DFT results

Formula	Symmetry	System	Method	Remark	Result
Sr<sub>2</sub>MgOsSi<sub>2</sub>	P4/nmm	-	PBEsol	-	B<sub>0</sub> 53 GPa
Zn<sub>2</sub>(NH<sub>2</sub>)F<sub>3</sub>	Pmmn	-	HSE06	-	atomic volume 11.7 Å3/atom
Co<sub>24</sub>Ni<sub>5</sub>	I-43m	-	r2SCAN	-	largest local moment 1.97 μB; μ<sub>0M</sub> 1.74 T; magnitude of the spin polarisation of the Fermi-level density of states 76 %; magnetic energy difference ΔE = E<sub>other</sub> − E<sub>FM</sub> (lowest-energy other order) 182 meV per magnetic atom
Pd<sub>5</sub>Pb<sub>3</sub>	P2/c	-	r2SCAN	-	ρ 12.61 g/cm3; decomposition energy (negative if stable) 21 meV per atom; cohesive energy of the solid 3.90 eV/atom; total DOS at the Fermi energy 0.50 per eV per atom
Sc<sub>3</sub>Ti<sub>6</sub>N<sub>8</sub>	P-31m	-	r2SCAN	-	magnetic moment per atom 0.00 μB/atom
VAlB4	Immm	-	r2SCAN	-	calculated E<sub>gap</sub> 0.00 eV
Mg<sub>2</sub>FeTi<sub>3</sub>N<sub>6</sub>	Imma	(100) surface, slab: large	RPBE	relaxed again into space group C2/m	H adsorption energy (RPBE) -0.58 eV; OH adsorption energy (RPBE) -0.19 eV; RPBE adsorption energy of H relative to that of OH -0.39 eV
PdHf2Te2	I4/mmm	-	r2SCAN+rVV10	-	ρ 10.29 g/cm3; decomposition energy (negative if stable) 206 meV per atom; cohesive energy of the solid 5.23 eV/atom; total DOS at the Fermi energy 0.60 per eV per atom
LiSiB	F-43m	-	HSE06	-	calculated E<sub>g</sub>^dir 3.13 eV
PbNdMgTaO6	R3	-	HSE06	4f levels left out	calculated E<sub>gap</sub> 4.70 eV
CaCd(AsO4)(OH)	P212121	-	HSE06	-	calculated E<sub>g</sub>^dir 4.41 eV
Y4Si2PO8Cl	P21/m	-	r2SCAN	-	B<sub>0</sub> 96 GPa
CuMo<sub>2</sub>N<sub>3</sub>	P-6m2	compare: mixture	RPBE	-	GGA-RPBE energy gap 0.00 eV
BaZr4Tc3Sb	I4/mmm	-	r2SCAN	-	atomic volume 23.1 Å3/atom
Sc<sub>9</sub>Mg<sub>3</sub>O<sub>2</sub>	P-3m1	-	r2SCAN	-	B<sub>0</sub> 73 GPa
CaAl<sub>2</sub>ThO<sub>6</sub>	Pmn2<sub>1</sub>	-	HSE06	-	calculated E<sub>g</sub>^dir 6.88 eV
LiTl<sub>2</sub>In<sub>3</sub>F<sub>12</sub>	P2<sub>1</sub>/c	-	HSE06	-	calculated E<sub>gap</sub> 5.09 eV
Ba2RhH2	I4/mmm	(001) surface	r2SCAN+rVV10	-	surface energy γ 0.30 J m⁻²
Bi1 K1 Ti2 W5	P4/nmm	-	r2SCAN+rVV10	-	shear elastic modulus 38 GPa; tensile modulus 94 GPa
TiNiH<sub>3</sub>	Cmcm	-	r2SCAN	-	atomic volume 6.8 Å3/atom
YSi3	I4/mmm	-	r2SCAN	-	ρ 4.07 g/cm3; decomposition energy (negative if stable) 161 meV per atom; cohesive energy of the solid 4.85 eV/atom; total DOS at the Fermi energy 0.34 per eV per atom
Na<sub>2</sub>CuVO<sub>4</sub>	Pc	-	r2SCAN	-	calculated E<sub>g</sub>^dir 1.61 eV
RbAt	Pm-3m	-	r2SCAN+rVV10	-	magnetic moment per atom 0.00 μB/atom
Hf4Ir2Pd2Sn2SbAs	R3m	-	r2SCAN	-	atomic volume 20.5 Å3/atom